When the (311) surface of Rh in Fm-3m (11.4 Å film) is calculated with LDA (VWN) (remark: doubtful: it includes the strain energy of another functional's geometry), the surface energy is 3.12 J/m2.

When Mg₂CdZnO₄ (010) in Amm2 (12.0 Å thick film) is calculated with GGA-PBE, the surface energy is 0.90 J/m2.

When a (101) slab of HfO₂ (~9 Å thick) is calculated with TPSS, the electron affinity is 2.35 eV.

When Al₂O₃ (112̄0) in R3m (6.0 Å thick film) is calculated with SCAN (remark: doubtful: it includes the strain energy of another functional's geometry), the surface energy is 1.35 J/m2. Measurements on Al2O3 (phase not stated) find a mean surface energy of 0.905 J/m² (polycrystal).

When the (010) surface of WMoGeSi3 in Amm2 (9.1 Å film) is calculated with AM05, the calculated band gap is 0.00 eV.

When the (100) surface of monoclinic InGaO3 in C2/m (12.9 Å film) is calculated with revPBE+D3(BJ), the ionization potential is 6.62 eV.

We ran MACE-MPA-0 (machine-learned potential) on WHf₃O₈ in C222 and found that its shear modulus (Hill average) is 44.33 GPa, its Young's modulus (Hill average) is 121.7 GPa, its highest zone-centre vibration of the computed cell is 686.1 cm⁻¹, its Poisson's ratio (Hill average) is 0.373, its longitudinal speed of sound in a polycrystal is 5.144 km/s and its transverse speed of sound in a polycrystal is 2.318 km/s.

When NiAgCu₂ (010) in P2₁/m (7.9 Å thick film) is calculated with r²SCAN+rVV10 (remark: doubtful: it includes the strain energy of another functional's geometry), the surface energy is 1.73 J/m2.

When MgLu₂ in R32 is calculated with PET-MAD-S 1.6 (machine-learned potential), the bulk modulus is 44 GPa.

When CoAl₆ in I4/mmm is calculated with GGA-PBEsol, the volume is 14.8 Å³/atom.

We ran PBEsol+D3 on ordered Al₀.₇₅Ga₀.₂₅As in Cm and found that its volume is 22.9 Å³/atom.

We ran GGA-PBE on Sn-site Al in ordered Sn₀.₁₂₅Ge₀.₈₇₅ in Amm2 (1 in every 4 substituted) and found that its density of states within about 0.4 eV of the Fermi level is 0.121 states/eV per atom.

When SnS2 in Pa-3 is calculated with GGA-PBE, the volume is 21.8 Å³/atom.

We ran PBE+D3(BJ)-ATM on Ti₂RuCN₂ in Imm2 and found that its volume is 9.8 Å³/atom.

We ran PBE+D3(BJ) on CdI2-type HfS₂ and found that its lattice constant a is 3.605 Å, its lattice constant c is 5.747 Å, its density is 6.229 g/cm³, its mean distance to the nearest neighbour is 2.541 Å and its mean spacing of the layers is 5.747 Å. As measured, HfS2 (P-3m1) has a = 3.64, c = 5.84 Å (hexagonal) and a density of 6.03 g/cm³ (hexagonal, theoretical density).

When In6P3As2Sb in P3m1 is calculated with GGA-PBEsol, the calculated gap between filled and empty levels is 0.000 eV.

We ran r2SCAN meta-GGA on CsCNS (100) in Pnma (12.3 Å thick film) and found that its calculated band gap is 4.85 eV.

When neutral Mo on the Ag site in Mo₃Ag in P2/m (24-atom cell, Mo-rich growth conditions) is calculated with GGA-PBEsol, the formation energy is 0.49 eV.

We ran r2SCAN meta-GGA on TiVO₄ in Cmmm and found that its density of states within about 0.2 eV of the Fermi level is 0.440 states/eV per atom, its spin polarisation near the Fermi level is 100 % and its largest spin moment on one atom is 0.796 μB.

We ran MACE-MPA-0 (machine-learned potential) on LaLuSc₂Al₄O₁₂ in C2/m and found that its volume is 11.4 Å³/atom.

We ran MACE-MPA-0 (machine-learned potential) on the neutral Sn vacancy (site 2 of 2) in ordered Sn₀.₇₅Ge₀.₂₅O₂ in Immm (relative to the pure elements, supercell of 24 atoms) and found that its formation energy is 11.34 eV.

When the (110) surface of Na2BrCl in P4/mmm (11.5 Å film) is calculated with PBE0@PBE, the electron affinity is 1.28 eV.

When IrCoNiAl₃ in P4mm is calculated with PET-OMat-S (machine-learned potential), the shear modulus (Hill average) is 93.48 GPa, the Young's modulus (Hill average) is 239.6 GPa, the elastic constant C11 is 272.4 GPa, the elastic constant C12 is 133.8 GPa, the elastic constant C13 is 144.3 GPa and the elastic constant C33 is 253.3 GPa.

When a (110) film of InSb (about 11 Å thick, with As for the outermost Sb) is calculated with GGA-PBE, the ionization potential is 4.49 eV.